Calculated properties

Formula & Symmetry & System & Theory & Result \\
\hline
ScPtGa & Pnma, no. 62 & r²SCAN geometry, b < a < c setting & hybrid DFT (HSE06) & ballistic-limit conductance per cross-sectional area, current crossing the (111) plane 0.561 ×10¹⁵ S/m² \\
Ta5B6 & Cmmm, no. 65 & r2SCAN-optimized geometry with lattice parameters a < c < b & hybrid DFT (HSE06) & ballistic-limit conductance per cross-sectional area, current crossing the (001) plane 0.557 ×10¹⁵ S/m²; ballistic-limit conductance per cross-sectional area, current crossing the (100) plane 0.597 ×10¹⁵ S/m²; ballistic-limit conductance per cross-sectional area, current crossing the (010) plane 0.544 ×10¹⁵ S/m²; ballistic-limit conductance per cross-sectional area, current crossing the (110) plane 0.598 ×10¹⁵ S/m²; ballistic-limit conductance per cross-sectional area, current crossing the (101) plane 0.567 ×10¹⁵ S/m²; ballistic-limit conductance per cross-sectional area, current crossing the (011) plane 0.556 ×10¹⁵ S/m² \\
Zr5Pd9P7 & Amm2, no. 38 & r2SCAN-optimized geometry with lattice parameters a < c < b & DFT (r2SCAN) & ballistic-limit conductance per cross-sectional area, current crossing the (111) plane 0.149 ×10¹⁵ S/m² \\
La3Pd4Ge4 & Immm, no. 71 & r2SCAN-relaxed structure, a < b < c & r2SCAN with spin–orbit coupling & ballistic-limit conductance per cross-sectional area, current crossing the (111) plane 0.469 ×10¹⁵ S/m² \\